Task: estimate the PBE result for monoclinic Al6AgTiMo (space group P2) (at 7.5 GPa).
Answer: volume 15.3 Å³ per atom

Q: What does PBEsol give for TaWMo2N4 (space group P3m1)?
A: The volume is 11.9 Å³ per atom.